Q: What does r²SCAN+D3(BJ) give for a neutral Te antisite on the Ni site (8-fold site) in Ni2VTe3 in P21/m (supercell of 24 atoms)?
A: The density of states within about 0.4 eV of the Fermi level is 0.592 states/eV per atom.

Task: estimate the optB88-vdW result for AgPtF6 in R-3.
Answer: density of states within about 0.4 eV of the Fermi level 0.728 states/eV per atom

Task: estimate the LDA result for Br on the Cl site in Sn3La5Cl in P63/mcm (substituted fraction x = 1/4).
Answer: density of states within about 0.4 eV of the Fermi level 0.791 states/eV per atom

Q: What does PBEsol give for a neutral Zn vacancy defect in GaZnMg6 in Amm2 (supercell of 32 atoms)?
A: The density of states within about 0.4 eV of the Fermi level is 0.383 states/eV per atom.

Task: estimate the LDA (VWN) result for MoP in P3m1.
Answer: density of states within about 0.4 eV of the Fermi level 0.418 states/eV per atom

Q: What does LAK give for Te on the P site in NaCl-type YP (substituted fraction x = 1/16)?
A: The density of states within about 0.4 eV of the Fermi level is 0.108 states/eV per atom.

Task: estimate the r²SCAN+SOC result for In on the Cu site in CuCa2O3 in Immm (substituted fraction x = 1/5).
Answer: density of states within about 0.4 eV of the Fermi level 0.161 states/eV per atom

Q: What does r2SCAN give for Nb on the Hf site in Hf2PSe2 in R-3m (substituted fraction x = 1/14)?
A: The density of states within about 0.4 eV of the Fermi level is 0.254 states/eV per atom.

Q: What does PBEsol give for Mg substituting for Zn (12-fold site) in YPd4Zn8 in C2/m (1 in 16)?
A: The density of states within about 0.4 eV of the Fermi level is 0.439 states/eV per atom.

Q: What does PBEsol+U give for Cl on the P site (6-fold site) in Co5LaP3 in Cmcm (substituted fraction x = 1/12)?
A: The density of states within about 0.4 eV of the Fermi level is 0.592 states/eV per atom.

Q: What does r2SCAN give for B on the C site (site 3 of 4) in Ta5HfC6 in P4/mmm (substituted fraction x = 1/24)?
A: The density of states within about 0.4 eV of the Fermi level is 0.281 states/eV per atom.

Q: What does BLYP give for Sb on the Ta site in CoTa2 in I4/mcm (substituted fraction x = 1/16)?
A: The density of states within about 0.4 eV of the Fermi level is 0.941 states/eV per atom.

Q: What does HISS give for a neutral Al antisite on the Pt site (next to 2 Al, 1 Ge, 4 Pt and 4 Sc) in AlPt4Sc2Ge in Amm2 (supercell of 24 atoms)?
A: The density of states within about 0.4 eV of the Fermi level is 0.225 states/eV per atom.

Task: estimate the HSE06 result for Al2Ag3NiTi6 in I4mm.
Answer: density of states within about 0.4 eV of the Fermi level 0.809 states/eV per atom

Task: estimate the HSE06 result for Pb on the In site (3-fold site) in In2S in R-3m (substituted fraction x = 1/16).
Answer: density of states within about 0.4 eV of the Fermi level 0.283 states/eV per atom

Q: What does PBEsol give for CoScH3 in Cmcm (remark: doubtful: the average over energy may be far from the value at the Fermi level itself, and can even change the other way)?
A: The density of states within about 0.4 eV of the Fermi level is 0.274 states/eV per atom.

Q: What does PBEsol give for a neutral Si antisite on the Mo site in MoSi2C3 in P63mc (supercell of 48 atoms)?
A: The density of states within about 0.4 eV of the Fermi level is 0.314 states/eV per atom.

Task: estimate the r2SCAN result for Fe on the Rh site in Co2RhNb in P4/mmm (substituted fraction x = 1/8) (remark: doubtful: the cells may differ in a second way, such as a distortion that only some of them made, so their differences needn't come from the stated change).
Answer: density of states within about 0.4 eV of the Fermi level 0.671 states/eV per atom

Task: estimate the mBEEF result for Nb substituting for W (next to 6 Te) in W2V2S5Te3 in P3m1 (1 in 6).
Answer: density of states within about 0.4 eV of the Fermi level 0.329 states/eV per atom, spin polarisation near the Fermi level 9.66 %, net spin moment of the cell 6.019 μB and largest spin moment on one atom 1.286 μB

Task: estimate the vdW-DF3-opt2 result for In2Sr4N in I41/amd.
Answer: density of states within about 0.4 eV of the Fermi level 0.480 states/eV per atom

Task: estimate the OFR2 result for a neutral C interstitial in Pt7Ru5 in Cm (supercell of 36 atoms).
Answer: density of states within about 0.4 eV of the Fermi level 1.024 states/eV per atom

Task: estimate the r²SCAN+rVV10 result for Pd3Se8 in R-3.
Answer: density of states within about 0.4 eV of the Fermi level 0.552 states/eV per atom

Q: What does PBEsol+SOC give for GaMnZr2Hf3Sb2 in Amm2?
A: The density of states within about 0.4 eV of the Fermi level is 0.621 states/eV per atom, the largest spin moment on one atom is 3.523 μB and the largest orbital moment on one atom, in size is 0.027 μB.

Q: What does r2SCAN give for In12MgCa3 in P4/mmm (remark: doubtful)?
A: The density of states within about 0.4 eV of the Fermi level is 0.448 states/eV per atom.